With r²SCAN, we obtain for Cd3Ni2Zr (P6/mmm) a lowest optical phonon frequency at Γ (imaginary shown as negative) of -56.48 cm-1.
Calculations on AlAg2Ti (Fm-3m) with r²SCAN (remark: without LO-TO splitting) yield a maximum zone-center phonon frequency (no LO-TO splitting) of 231 cm-1.